Computed values

ωB97X-D3(BJ) gives the transition state for the gas-phase protolysis reaction SiH2Cl2 + H2 → SiH3Cl + HCl (on the singlet potential energy surface) a Si-Cl distance (breaking bond) of 2.44 Å, a Si-Cl Mayer bond order (breaking bond) of 0.62, a H-H distance (breaking bond) of 0.91 Å, a H-H Mayer bond order (breaking bond) of 0.46, a Si-H distance (forming bond) of 1.68 Å and a Si-H Mayer bond order (forming bond) of 0.43.
ωB97X-D3(BJ) gives the transition state for the gas-phase protolysis reaction SiH2Cl2 + CH3SH → SiH2ClSCH3 + HCl (on the singlet potential energy surface) a Si-Cl distance (breaking bond) of 2.61 Å, a Si-Cl Mayer bond order (breaking bond) of 0.48, a H-S distance (breaking bond) of 1.46 Å, a H-S Mayer bond order (breaking bond) of 0.69, a Si-S distance (forming bond) of 2.23 Å and a Si-S Mayer bond order (forming bond) of 0.85.
ωB97X-D3(BJ) predicts that the product complex of the vapor-phase ligand redistribution SiCl3CH2CH3 + Zn(C2H5)2 → SiCl2(CH2CH3)2 + Zn(C2H5)Cl (singlet state) has a Si-Cl distance (bond that the reaction breaks) of 3.96 Å, a Si-Cl Mayer bond order (bond that the reaction breaks) of 0.00, a Zn-C distance (bond that the reaction breaks) of 4.37 Å, a Zn-C Mayer bond order (bond that the reaction breaks) of 0.00, a Si-C distance (bond that the reaction forms) of 1.84 Å and a Si-C Mayer bond order (bond that the reaction forms) of 1.17.
ωB97X-D3(BJ) predicts that the product complex of the vapor-phase ligand redistribution CoCl2 + SiH2I2 → CoClI + SiH2ClI (quartet state) has a Si-Cl distance (bond that the reaction forms) of 2.04 Å and a Si-Cl Mayer bond order (bond that the reaction forms) of 1.18.
ωB97X-D3(BJ) gives the transition state of the gas-phase ligand exchange Ti(CH3)Cl3 + SiH3N(CH3)2 → Ti(N(CH3)2)(CH3)Cl2 + SiH3Cl (singlet path) a Si-Cl distance (forming bond) of 2.15 Å and a Si-Cl Mayer bond order (forming bond) of 0.85.
ωB97X-D3(BJ) predicts that the ligand redistribution RuCl4(g) + Si2H6(g) → RuHCl3(g) + SiH3SiH2Cl(g) has a Si-Cl distance (new bond in the second product) of 2.06 Å, a Si-Cl Mayer bond order (new bond in the second product) of 1.11 and a Hirshfeld charge on the Si at the reaction site in the second product of 0.25 e.
ωB97X-D3(BJ) gives the reactant-side complex (gas-phase ligand exchange, RhCl(CO)2 + SiF4 → RhF(CO)2 + SiClF3) (singlet state) a Si-Cl distance (bond that the reaction forms) of 3.10 Å and a Si-Cl Mayer bond order (bond that the reaction forms) of 0.14.
ωB97X-D3(BJ) predicts that the transition state of the gas-phase addition MoO2Br2 + SiCl(CH3)3 → MoO(Si(CH3)3(O))Br2Cl (on the singlet potential energy surface) has a Si-Cl distance (breaking bond) of 2.47 Å, a Si-Cl Mayer bond order (breaking bond) of 0.48, a Mo-Cl distance (forming bond) of 2.48 Å, a Mo-Cl Mayer bond order (forming bond) of 0.65, a Si-O distance (forming bond) of 1.98 Å and a Si-O Mayer bond order (forming bond) of 0.48.
ωB97X-D3(BJ) gives the transition state of the gas-phase ligand exchange SiH2Cl2 + SiH4 → SiH3Cl + SiH3Cl (on the singlet potential energy surface) a Si-Cl distance (forming bond) of 2.47 Å and a Si-Cl Mayer bond order (forming bond) of 0.51.
r2SCAN predicts that the Si-Cl pair (Si on Mo's site and Cl on Mo's site) in Mo in Im-3m (108-site supercell) has a Si-Cl distance (in the most stable configuration found) of 3.15 Å.